[r2SCAN ΔSCF on r2SCAN+rVV10 geometries] bare Mo(110) slab, C atom (bonded to 2 H, N and C; C-N 1.46 Å, C-C 1.53 Å; one of 2 alike) of intact adsorbed Hf(NEt2)4, coverage 0.65 per nm² (remark: not checked against measurements): initial-state part of the C 1s shift (relative to C bonded to 2 H, N and C in gaseous Hf(NEt2)4, a mean over 8 such atoms, after adding the adsorbate-free surface's work function) = 1.40 eV
[B3LYP-D4/C-PCM] Al-N bond breaking by H2O in the water-solvated Al(OH)F(H2O)-NHAl(OH)2(H2O) cluster model of AlN, 3 further explicit waters, in pure water, hydrolysis (remark: this method missed its lab check; the metal has fewer neighbors than in many solids, so may react far more easily than its film; the metal may hold too few waters; ωB97M-V's barriers on metals are below measured ones; forms with a further bridge, which can be much lower, were left out): free energy difference at 25 °C between the two points that fix the ωB97M-V barrier (upper minus lower) = 48.0 kJ/mol
[RPBE ΔSCF on r2SCAN+rVV10 geometries] bare W(110) slab, surface W atom (bonded to H and 10 W; level with the adsorbate-free surface's top heavy atom; one of 2 alike) beside the adsorbed product of the step N2H4 → NHNH2* + H* (N2H4 dissociates at a bond to H), coverage 0.88 per nm² (remark: its lab check passed, but had no case like this; the product may have lower forms): binding energy of the W 4f7/2 photoemission line (zero at the Fermi level, calibrated using one measured line) = 31.17 eV, binding energy offset of the tungsten 4f7/2 photoemission peak from the substrate's own peak = -0.22 eV
[r2SCAN ΔSCF] wurtzite gallium mononitride in P63mc, no. 186, complex formed by nitrogen-site fluorine and gallium-site scandium, charge 0, atom: N with 3 Ga at 1.91 to 1.95 Å and 1 Sc at 2.09 Å, 2.1 Å from the defect (remark: such values missed their lab check): N 1s core-level shift (CLS) referenced to the ideal bulk crystal = -0.46 eV, initial-state N 1s binding-energy shift with respect to the pristine crystal = -0.46 eV, final-state contribution to the N 1s core-level shift relative to the perfect crystal = 0.00 eV
[r2SCAN on r2SCAN+rVV10 geometries] a free-standing (011) film of 4 cation layers cut from polar orthorhombic (Pca21) Hf0.5Zr0.5O2, polar axis c, Hf and Zr in alternate planes, with 1 × (OH⁻ added on the positive face and H⁺ added on the negative face) per 37 Å² cell (remark: not checked against measurements; the bare film is only metastable): E_ads per charge pair put on the faces of the bare film by taking up H2O (negative if favourable) = -3.269 eV
[DFT (r2SCAN)] diamond (Fd-3m) with 0.781% of the C atoms replaced by Ge (1.4×10²¹ cm⁻³), periodic array of neutral dopants, at the undoped r2SCAN lattice: mean linear strain ε_lin if the fixed-cell constraint were released = 0.520 %, linear lattice strain per unit dopant concentration = 3.76 Å3
[RPBE on r2SCAN geometries] HfN in Fm-3m, Mg migration by the vacancy mechanism, on Hf's site, paired with a vacancy of Hf (remark: the same calculation in r2SCAN missed its lab check): diffusion activation energy at constant vacancy concentration = 4.09 eV
[HSE06-D3(BJ) on r2SCAN+rVV10 geometries] one H2 molecule on free-standing graphene with a four-atom hole (one C and its three neighbours), at the transition state for passing through (remark: the spin state depends on the k-mesh): total spin magnetic moment = 1 μB